First-principles data

Within r2SCAN, Hᵢ–Si(C) in diamond (carbon) (total magnetic moment 1 μB for q = 0 and 0 μB for q = -1, metastable configuration at q = 0) (remark: the pair isn't bound at some charges; this method missed its lab check) is found to have a charge-state transition level (0/−1) referenced to the VBM of 2.74 eV and a charge-state transition level (0/−1) under the CBM of 1.62 eV.
Within r2SCAN+rVV10, the reaction H2S(g) → SH* + H* (dissociative adsorption; SH goes to the In atom and H to the P atom) at two bonded surface atoms (bare In and bare P) on clean InP(111)A-2×2 (1.80 nm² cell) (remark: this method missed its lab check on barriers) is found to have an activation energy from the adsorbed state of 0.44 eV, an ETS relative to separated reactants of -0.01 eV and a barrier for the reverse reaction of 1.01 eV.
a TiN(001)/P4mm-KNbO₃(001)/TiN(001) capacitor under short-circuit boundary conditions (16 cation planes thick, ending in NbO2 below and KO above, rock-salt TiN strained to fit the film, started as one domain, polarized away from the top interface, planes counted from the interface that the polarization points away from) was studied in r2SCAN+rVV10 (remark: not checked against measurements; the electrode is strained by up to 6.0%), where its plane-resolved DOS at E = EF in cation plane no. 1 equals 0.028 per eV per cation, its plane-resolved DOS at E = EF in cation plane no. 2 equals 0.50 per eV per cation, its plane-resolved DOS at E = EF in cation plane no. 3 equals 0.0050 per eV per cation, its plane-resolved DOS at E = EF in cation plane no. 4 equals 0.33 per eV per cation, its plane-resolved DOS at E = EF in cation plane no. 5 equals 0.0038 per eV per cation and its plane-resolved DOS at E = EF in cation plane no. 6 equals 0.22 per eV per cation.
a lone Al adatom at a step of Ir(100) whose edge runs along a close-packed row was studied in transition-state theory on PBEsol with r2SCAN+rVV10's prefactor (remark: the same calculation in r2SCAN+rVV10 missed its lab check on barriers), where its single-path hop rate of a step-attached adatom along the step foot at 25 °C equals 0.91 s⁻¹, its single-path hop rate of a step-attached adatom along the step foot at 100 °C equals 360 s⁻¹, its single-path hop rate of a step-attached adatom along the step foot at 250 °C equals 330000 s⁻¹ and its single-path hop rate of a step-attached adatom along the step foot at 400 °C equals 1.5e+07 s⁻¹.
Within HSE06 ΔSCF on r2SCAN geometries, an In atom (with a share of the trapped electrons; neighbours O at 2.10, 2.18 and 2.40 Å; H at 2.11 Å; nearest metal In at 2.82 Å; 1.4 Å from the defect) at an O vacancy with one H 2.6 Å away (charge -1; as H on metal; the missing O was bonded to 2 In and 1 Ga; the metals nearest to the vacant site are In at 1.4 Å, In at 1.9 Å, Ga at 2.2 Å, In at 3.4 Å and In at 3.4 Å) in a-InGaO (In:Ga = 2:1) (remark: not checked against measurements; a learned potential made the glass; metals trap two of the electrons, and in HSE06 such forms are almost never as stable as charge +1; without the cell's charged background, about 0.2 eV higher per unit of positive charge) is found to have a ΔEB(In 3d) with respect to the pristine-film In average of -0.17 eV.
Within RPBE, Al diffusion along the Σ17 (530)[001] symmetric tilt grain boundary in bcc Mo (remark: the same calculation in r2SCAN missed its lab check; may depend on the cell's width) is found to have an activation energy in the easiest direction minus the bulk value of -1.71 eV and an Ea,gb(min) − Ea,bulk + ΔE_seg of -1.85 eV.
One impact of a neutral 25 eV Ar atom on bare α-quartz SiO2(0001), closed by siloxane bridges (incident along the normal, on a line that passes 1.66 Å from O at the top and 1.59 Å from O 0.2 Å below the top, slab at 0 K) was studied in r2SCAN molecular dynamics (remark: not checked against measurements; a longer run might end differently; one trajectory, not a mean), where its relaxed argon depth below the host's highest atom, negative above it, for the atom that stays equals 1.7 Å, its distance from the Ar that stays to the nearest O atom (after relaxing) equals 2.63 Å and its number of bonds of the slab remaining broken among retained atoms, after relaxation equals 0.00.
Within LDA, perovskite CaTiO₃ with 1 Ti replaced by In and 1 O by F in a supercell of 8 formula units (minimum-energy configuration among those sampled, fully optimized, P1 symmetry, a ≤ b ≤ c in pseudocubic notation) (remark: the same calculation in r2SCAN+rVV10 missed its lab check; functionals disagree on how polar it is; the cell is polar, so this may be a frozen ferroelectric's response) is found to have a soft-mode frequency along the a axis of 97 1/cm, a soft phonon frequency for polarization along b of 62 1/cm, a soft-mode frequency (E ∥ c) of 113 1/cm, a soft-mode dielectric strength normalised to the sum over all polar phonons (E ∥ a) of 0.18, a soft-mode share of the b-axis lattice permittivity of 0.61 and a soft-mode fraction of the ionic dielectric constant along c of 0.21.
Within r2SCAN, P(Si)–Cl(C) in 4H-silicon carbide (4H polytype, charge +2, Cs symmetry, local vibrational mode: the highest of 3, mostly of atoms other than the defect's P, in a phonon gap) is found to have a fractional contribution to the mode kinetic energy from a C neighbour 1.80 Å away from the P of the defect of 0.67 and a fraction of the mode's kinetic energy localized on the defect's P atom of 0.03.
Within HSE06, the Hg(In) defect in bixbyite indium(III) oxide (Ia3̄) (charge 0, spin 1/2, on the In site with 6 O at a mean 2.19 Å, about C2 symmetry, nucleus: In with 6 O at 2.12 to 2.23 Å, 2.23 Å from the atom with the most spin, mean of 2 alike) is found to have a CQ(¹¹⁵In) of 119 MHz, a quadrupolar asymmetry parameter ηQ of 0.80, a net spin within the atom's Voronoi cell of -0.003 electrons, a PAW-sphere s spin population of the atom of -0.002 electrons and a net p-electron spin within the atom's projector augmented-wave sphere of -0.002 electrons.
Within HSE06, v(Ga)–Cd(Ga) in wurtzite gallium(III) nitride (P6₃mc) (net magnetization 3 μB (q = -1), 2 μB (q = -2)) (remark: the spin is unsure; the pair isn't bound at some charges) is found to have a charge-state transition level (−1/−2) referenced to the VBM of 1.72 eV and a charge-state transition level (−1/−2) under the CBM of 1.50 eV.
The band of the twist of BH2 bonded to two Si (one mode per cell) at the reacting site after the step BH3(g) → BH2* + H* (at neighbouring atoms of two dimers in one row (bare Si and bare Si)) on otherwise H-covered Si(001)-2×1 (2.4 nm² cell) was studied in PBEsol (remark: not checked against measurements; the product may have lower forms; rough, from few k-points), where its per-cell infrared absorption intensity summed over x and y in the surface plane equals 68 km/mol.
Within LAK on r2SCAN geometries, an O atom (bonded to 3 In and 1 Zn at 1.95 to 2.33 Å) in amorphous In-Ga-Zn-O (In:Ga:Zn = 1:2:1) (quenched, defect-free, sample ID 6) (remark: such values missed their lab check; a learned potential made the glass) is found to have a C_Q(¹⁷O) of 2.91 MHz.
Within PBEsol, antipolar o-ZrO₂ (Pbca) with 6.25% Ba cation substitution compensated by 3.12% vacancies on the O sublattice (epitaxial constraint: polar phase (111), biaxial strain 0%, orientation of lowest energy for this phase, 1 SQS, Zr₃₀Ba₂O₆₂) (remark: not checked against measurements) is found to have a shortest axis of the pseudocubic unit cell of 5.026 Å, a pseudocubic lattice parameter bpc, with apc ≤ bpc ≤ cpc of 5.144 Å and a maximum pseudocubic lattice parameter of 5.300 Å.
Within HSE06, B migration by the interstitial mechanism in zinc-blende GaP (F-43m) (path: the lowest for long-range travel, charge -1) (remark: a rival form or path lies close; not checked against measurements) is found to have a minimum eigenvalue of ΔPij = Pij(saddle) − ⟨Pij(ground state)⟩, averaged over orientations, P being the elastic dipole tensor (positive for expansion) of -6.1 eV, a ΔP2 (ΔP1 ≤ ΔP2 ≤ ΔP3), principal values of the saddle-point elastic dipole minus the orientation-averaged ground-state dipole, positive = expansive of 0.1 eV and a largest principal value of the saddle-point elastic dipole tensor relative to the orientationally averaged ground-state dipole tensor (positive for lattice expansion) of 11.8 eV.
Within rev-vdW-DF2, the reaction Al(acac)* → Al* + acac* on Rh(100) (acac: acetylacetonate) (remark: this method puts whole depositions too far uphill) is found to have a reaction energy with each species adsorbed separately of 0.55 eV.
Within optB86b-vdW on r2SCAN geometries, Ca diffusing by the vacancy mechanism in molybdenum monocarbide (MoC) (P6̄m2) (substitutional on the Mo site, paired with V_Mo) (remark: the same calculation in r2SCAN missed its lab check) is found to have an Ea for diffusion at constant cv of 2.39 eV.
Within PBE0-D3(BJ)//ωB97X-D3(BJ), the gas-phase dissociation SbCl3(NMe3) → SbCl3 + NMe3 (remark: not checked against measurements) is found to have a D_0 of 0.65 eV.
Within PBEsol on HSE06 geometries, Ti(Hf)–Si(Hf) in ferroelectric orthorhombic hafnia (charge +1, spin 1/2, about C1 symmetry, nucleus: Hf with 7 O at 2.08 to 2.25 Å, 3.64 Å from the atom with the most spin) (remark: a lower, rearranged state exists; the electron may be partly the host's own; the isotropic part lacks core polarization) is found to have a ¹⁷⁷Hf Fermi contact hyperfine interaction of -8.31 MHz and a ¹⁷⁷Hf anisotropic hyperfine parameter b (A∥ = a + 2b) of 0.15 MHz.
The band of the rock of CH3 bonded to C (2 modes per cell) at the reacting site before the step Et* → CH2=CH2* + H* (earlier: Et is adsorbed alone) on clean Ru(0001) (supercell cross-section 1.0 nm²) was studied in rev-vdW-DF2 (remark: such values missed their lab check in r2SCAN+rVV10), where its intensity-weighted centroid of the harmonic frequencies equals 970 1/cm.
The reaction TiCl4 → TiCl3* + Cl* (dissociative adsorption) on clean Re(0001) (periodic surface cell, 1.05 nm²) was studied in rev-vdW-DF2//r2SCAN+rVV10 (remark: not checked against measurements; other bonds change too), where its reaction energy ΔE, separated reactants → product equals -2.53 eV.
Within HSE06, interstitial Si in alpha-GeSe (Pnma) (remark: this charge state isn't settled) is found to have a dNN(Si–Se) at q = -2 of 2.24 Å.
Within HSE06 on r2SCAN geometries, a recoiling Al atom in AlN (P63mc) (wurtzite structure, bonded to 4 N, 192-atom cell at 0 K, kicked about 3° off [000-1], 69° from pointing at a bonded neighbour, on a line that passes 0.2 Å from the N atom 3.1 Å ahead, one trajectory after a recoil of 106 eV) (remark: not checked against measurements) is found to have a maximum potential energy along the trajectory relative to the perfect crystal of 71.38 eV.
Within LAK on r2SCAN geometries, Zn₂SnO₄ (P₄₁₂₂) with 1.56% of the O atoms replaced by F (7.7×10²⁰ cm⁻³) (ordered neutral dopants, site coordinated by 3 Zn + 1 Sn, undoped-host r2SCAN lattice, point symmetry 1, no SOC) (remark: not checked against measurements; another form is close in energy, and other methods may prefer it) is found to have an EF relative to the CB edge (undoped host, equal number of excess electrons, jellium countercharge) of 0.947 eV.